DFT results

| Compound | Space group | System | Theory | Remark | Computed band gap [eV] |
|---|---|---|---|---|---|
| Mn4CoIr7 | C2 | - | PBEsol+DMFT | not the ground state | 0.00 |
| Sr2CaNAs | P4/mmm | - | MS2 | - | 0.39 |
| InAl3P4 | Amm2 | - | HSE06 hybrid DFT | - | 2.08 |
| MoZrTi2Se8 | C2/m, no. 12 | +3% isotropic strain within the (100) plane | HSE06 hybrid DFT | - | 0.00 |
| Bi3Sr4Li4Sb | I4mm, no. 107 | uniaxially strained by -0.75% along [100] | DFT (PBEsol) | - | 0.59 |
| In3AlP2As2 | P1 | on the lattice of In3AlP2Sb2 | HSE06 hybrid DFT | - | 0.70 |
| K2ZrTaC6 | Fm-3m | on the lattice of K2ZrTaO6 | r2SCAN meta-GGA | - | 0.00 |
| Zr3Pt4Sb2As2 | I-42m | - | HSE06 hybrid DFT | - | 1.01 |
| SnZrHfS3Se3 | Cm, no. 8 | same cell size and shape as HfZrTiS3Se3 | HSE06+D3(BJ) | - | 0.88 |
| VCsCl6 | F-43m, no. 216 | - | HSE06 hybrid DFT | - | 2.16 |
| CdPd2Y3 | P4/mmm, no. 123 | - | r2SCAN+rVV10 | - | 0.00 |
| NiCuIr4W2 | P4/nmm, no. 129 | +3% isotropic strain within the (001) plane | DFT-LDA | - | 0.00 |
| Al4Co2RhRu | I4/mmm, no. 139 | +1.5% equibiaxial strain in (001), other strain components zero | HSE06 hybrid DFT | - | 0.00 |
| Sc2Ir3In2 | R3m | - | HSE06 hybrid DFT | - | 0.00 |
| BeCd5S2Te4 | P3m1 | - | DFT-LDA | doubtful: the gap is so narrow that the bands may be crossed or inverted | 0.13 |
| Bi2FeZr3Hf3 | P-62m, no. 189 | - | HSE06 hybrid DFT | - | 0.00 |
| Hf2ZrO | Cc | +1% biaxial strain in the (001) plane, other dimensions held | HISS | - | 0.00 |
| CSe2 | Pa-3, no. 205 | - | r2SCAN+rVV10 | - | 2.60 |
| ZrP12 | Fm-3m, no. 225 | - | r2SCAN meta-GGA | - | 0.00 |
| In3Rh | P4_2/mnm, no. 136 | 4 GPa | OFR2 | - | 0.00 |
| Fr2TeCl6 | Fm-3m, no. 225 | - | DFT (PBEsol) | - | 2.64 |
| Ga2Ir4VMg | P4/mmm, no. 123 | - | DFT (PBEsol) | - | 0.00 |
| CaFeNiSi2 | I-4m2 | -3% biaxial strain in the (001) plane | WC | - | 0.00 |
| MoSi7C8 | P3m1, no. 156 | - | HSE06 hybrid DFT | - | 0.00 |